Calculated properties

MnP-type NiSi (011) twin boundary with Ni in place of Si, 1.51 solute atoms per nm² | DFT-PBEsol (remark: not checked against measurements; the solute's site lies off the boundary plane) | E_seg (best site, relative to the matching site in bulk NiSi, negative if bound) 0.09 eV